{"formula": "4H-silicon carbide", "sg": "#186", "case": "Fᵢ–Cl_C, 4H polytype, charge +1, spin 1/2, on the hexagonal site of C, about C1 symmetry, nucleus: C with 4 Si at 1.86 to 1.90 Å, 4.38 Å from the atom with the most spin", "xc": "PBEsol on HSE06 geometries", "¹³C isotropic hyperfine parameter a_iso [MHz]": 31.7, "dipolar ¹³C hyperfine coupling constant T (A∥ = a_iso + 2T) [MHz]": 0.82, "∫(ρ↑ − ρ↓) dV over the atom's Voronoi cell [electrons]": 0.013}
{"formula": "carbon", "sg": "#227", "case": "Au_C, charge 0, spin 3/2, about Td symmetry, nucleus: C with 4 C at 1.49 to 1.56 Å, 2.59 Å from the atom with the most spin, mean of 12 alike", "xc": "DD-PBE0 on HSE06 geometries", "¹³C isotropic hyperfine parameter a_iso [MHz]": -3.56, "dipolar ¹³C hyperfine coupling constant T (A∥ = a_iso + 2T) [MHz]": 0.55, "∫(ρ↑ − ρ↓) dV over the atom's Voronoi cell [electrons]": 0.011}
{"formula": "α-Al2O3", "sg": "R-3c", "case": "C on O's site next to C on O's site, charge +1, spin 1/2, about C1 symmetry, nucleus: C with 1 C at 1.32 Å and 3 Al at 2.02 to 2.09 Å, part of the defect and with the most spin", "xc": "r²SCAN on HSE06 geometries", "remark": "in a test radical the isotropic part was over 25% off the all-electron value", "¹³C isotropic hyperfine parameter a_iso [MHz]": 34.6, "dipolar ¹³C hyperfine coupling constant T (A∥ = a_iso + 2T) [MHz]": 37.8}
{"formula": "o-hafnia", "sg": "#29", "case": "Zr_Hf–C_O, charge -1, spin 1/2, on the O site with 4 Hf at a mean 2.18 Å, about C1 symmetry, nucleus: C with 3 Hf at 2.13 to 2.22 Å and 1 Zr at 2.19 Å, part of the defect and with the most spin", "xc": "DD-PBE0 on HSE06 geometries", "remark": "this charge is never the stable one; the electron may be partly the host's own", "¹³C isotropic hyperfine parameter a_iso [MHz]": 28.0, "dipolar ¹³C hyperfine coupling constant T (A∥ = a_iso + 2T) [MHz]": 58.2, "∫(ρ↑ − ρ↓) dV over the atom's Voronoi cell [electrons]": 0.663}
{"formula": "wurtzite aluminum nitride", "sg": "#186", "case": "C_N–Be_Al, charge -1, spin 1/2, about C3v symmetry, nucleus: C with 3 Al at 1.90 Å, part of the defect and with the most spin", "xc": "HSE06 hybrid DFT", "¹³C isotropic hyperfine parameter a_iso [MHz]": 37.2, "dipolar ¹³C hyperfine coupling constant T (A∥ = a_iso + 2T) [MHz]": 55.8, "∫(ρ↑ − ρ↓) dV over the atom's Voronoi cell [electrons]": 0.651, "spin-up minus spin-down s occupation in the atom's PAW sphere [electrons]": 0.016, "l = 1 component of the spin population in the atom's PAW sphere [electrons]": 0.313}
{"formula": "monoclinic gallium(III) oxide", "case": "Cl_O–C_O, charge 0, spin 1/2, on the O site with 3 Ga at a mean 1.91 Å and the O site with 4 Ga at a mean 2.01 Å, about Cs symmetry, nucleus: C with 4 Ga at 1.91 to 2.19 Å, part of the defect and with the most spin", "xc": "DD-PBE0 on HSE06 geometries", "remark": "this charge is never the stable one", "¹³C isotropic hyperfine parameter a_iso [MHz]": 43.5, "dipolar ¹³C hyperfine coupling constant T (A∥ = a_iso + 2T) [MHz]": 58.9, "∫(ρ↑ − ρ↓) dV over the atom's Voronoi cell [electrons]": 0.671}